formula	case	theory	remark	result
corundum Al2O3	interstitial Au (Au_{i}) diffusion, q=+1	RPA+ on HSE06's orbitals	this method missed its lab check	energy barrier for migration in three dimensions 1.42 eV
SiC	Ag migration by the interstitial mechanism, 3C, charge +1	DFT-r2SCAN	this method missed its lab check	energy barrier for migration in three dimensions 1.06 eV
InGaAs2	Mn migration by the interstitial mechanism, ordered zinc-blende, charge +2, unpaired electrons: 5	RPA+ on HSE06's orbitals	The program warned of gap_may_close	migration barrier in the (0 0 1) plane 0.78 eV
zinc-blende BN	interstitial C (C_{i}) diffusion, q=+2	RPA+ on HSE06's orbitals	this method missed its lab check	energy barrier for migration in three dimensions 1.48 eV